r²SCAN+D3(BJ) predicts that Na2TlNbO4 [I-42m] (remark: without LO-TO splitting) has a highest optical phonon frequency at Γ of 809 cm⁻¹.
HSE12 predicts that LiCu2SbS4 [I-42m] has a CBM effective mass of 0.30 m0.
rSCAN gives BaSrMg [F-43m] a volume per atom of 54 A^3/atom.
PBEsol predicts that Ta2WRu [Fm-3m] (remark: doubtful) has a density of electronic states g(E) within roughly 0.2 eV on either side of the Fermi level of 0.474 states/eV per atom and a mean Fermi velocity ⟨v_F⟩ of 3.209 10⁵ m/s.
PET-MAD-S 1.6+D3(BJ) (machine-learned potential) gives InGa3Te2S2 [P3m1] (under +1.12% shear between [1-100] and [11-20]) a strain energy of 0.212 meV atom⁻¹ and a σ_shear of 0.269 GPa.
LDA predicts that ordered In0.2Al0.8P [Imm2] has a theoretical VBM–CBM gap of 1.3 eV.
r²SCAN predicts that In4AlGaP4Sb2 [P1] (remark: doubtful) has a hole effective mass (harmonic mean over directions) of 0.147 m0.
PBEsol predicts that C49 HfGe2 (ε = +2% along [001], all other strain components zero) has a density of electronic states g(E) within roughly 0.2 eV on either side of the Fermi level of 0.269 states/eV per atom, a strain energy of 4.641 meV atom⁻¹ and a tension-positive uniaxial stress of 4.227 GPa.
PBEsol predicts that In2AlAs3 [Cm] has a formation enthalpy of -0.1 eV atom⁻¹.
MACE-MPA-0 (machine-learned potential) gives MoCoP [P-62m] an elastic stiffness constant C44 of 144.2 GPa, a Poisson's ratio (Hill) of 0.323, a longitudinal wave velocity of the polycrystalline aggregate of 7.212 km s⁻¹, a v_t (polycrystal) of 3.686 km s⁻¹ and a θ_D from elastic constants of 539.1 K.
rev-vdW-DF2 predicts that ordered Ba0.8Sr0.2Te [I4/mmm] (remark: without LO-TO splitting) has a highest optical phonon frequency at Γ of 132 cm⁻¹.
PET-OMAD-S (machine-learned potential) predicts that In5AsSb4 [I-4m2] has a formation enthalpy of -0.1 eV atom⁻¹.
MACE-MPA-0 (machine-learned potential) predicts that Ag2CdSiTe4 [I-42m] has a volume per atom of 33 A^3/atom.
HSE06 gives CaTiPt2Sn [I-4m2] (remark: without LO-TO splitting) a highest optical phonon frequency at Γ of 240 cm⁻¹.
WC predicts that Al2TaC3 [P-3m1] (on the lattice of Zr2TaC3) has a theoretical VBM–CBM gap of 0.0 eV.
r²SCAN gives MnCo5P [P4/mmm] a net spin moment of 1.4 μB/atom.
r²SCAN+D3(BJ) gives Te4As3PI4 [P3m1] a lattice parameter a of 8.034 Å, a lattice parameter c of 6.739 Å, a volumetric mass density of 5.615 g/cc, a mean nearest-neighbour (NN) spacing of 2.803 Å, a shortest P–X distance (X in the first shell) of 2.642 Å and a maximum first-shell bond length around phosphorus of 2.642 Å.
PBEsol gives Sc3Hf2AlRh6 [Immm] an average distance d_avg from Al to the 8 nearest atoms of 2.737 Å.
r²SCAN gives RhPdCuAl [F-43m] a density of electronic states g(E) within roughly 0.2 eV on either side of the Fermi level of 0.259 states/eV per atom and a mean Fermi velocity ⟨v_F⟩ of 6.729 10⁵ m/s.
r²SCAN predicts that BeHg3S2Se2 [Fmm2] (+2% biaxial strain in the (001) plane) has a softest optical mode frequency at q = 0 (negative if unstable) of 22.83 cm⁻¹.
SevenNet-0 (machine-learned potential) gives ordered Ge0.25Sn0.625Si0.125 [Cmm2] a softest optical mode frequency at q = 0 (negative if unstable) of 32.27 cm⁻¹.
LDA predicts that YInGa2N4 [P3m1] has a CBM effective mass of 0.14 m0.
HSE06 predicts that NbPd [Pmma] (remark: without LO-TO splitting) has a highest optical phonon frequency at Γ of 219 cm⁻¹.
HSE06 gives Sr2MgZn [Cmmm] a theoretical VBM–CBM gap of 0.0 eV.
optPBE-vdW predicts that Hf3Ag [P4/mmm] has a formation enthalpy of -0.1 eV atom⁻¹.
PBEsol predicts that ordered In0.5Al0.5P [P-4m2] (ε_biax = +1.5% in the (110) plane) has a strain energy of 3.251 meV atom⁻¹ and an average in-plane stress (tensile positive) of 1.506 GPa.
PBEsol gives stannite-type Cu2CoSnS4 (remark: not the ground state) a softest optical mode frequency at q = 0 (negative if unstable) of 76.54 cm⁻¹.
SOGGA predicts that In4AlAsSb4 [R3m] has a volume per atom of 32 A^3/atom.
HSE06 gives InSn [I41/amd] a theoretical VBM–CBM gap of 0.0 eV. When InSn (phase not stated) is measured, the band gap is 0 eV (a metal, no gap).
GFN1-xTB (tight binding) predicts that InAl5P6 [C222] (remark: without LO-TO splitting) has a highest optical phonon frequency at Γ of 394 cm⁻¹.
SG4 gives SrMgRh2N2 [P4/mmm] a theoretical VBM–CBM gap of 0.0 eV.
SevenNet-l3i5 (machine-learned potential) predicts that Ti3Pt2PdGa2Al [Amm2] has a volume per atom of 16 A^3/atom.